Simulation summary

r²SCAN predicts that CuGe₂P₃ in No. 44 has an average volume per atom of 19.1 Å^3/atom.